First-principles data

formula & symmetry & case & functional & ΔE$_{ads}$ of undissociated N$_2$ at the RPBE level [eV] \\
\hline
Th$_3$GeSi$_4$ & Amm2 & (010)-oriented surface & RPBE & -0.58 \\
Sc2Ni3Ga & P63/mmc & (10-12) surface & RPBE & -0.50 \\
La$_4$ZnTe$_3$ & Pm$\bar{3}$m & (100)-oriented surface & RPBE & -1.25 \\
Ca$_2$NiCu$_2$ & Cmcm & (010)-oriented surface & RPBE & -0.30 \\